Task: estimate the DFT (r2SCAN) result for the (111) surface of La2MgPtO6 (P21/c, No. 14) (O termination above 3 O).
Answer: energy of occupied surface states above the valence band maximum 0.36 eV, bulk CBM minus lowest unoccupied surface-state energy 1.69 eV and tensile surface stress τ averaged over in-plane directions 0.8 N/m

Task: estimate the DFT (r2SCAN) result for the (11-20) surface of 15R-carborundum (SiC termination above SiC).
Answer: energy of occupied surface states above the valence band maximum 0.42 eV, bulk CBM minus lowest unoccupied surface-state energy 0.78 eV and tensile surface stress τ averaged over in-plane directions -1.2 N/m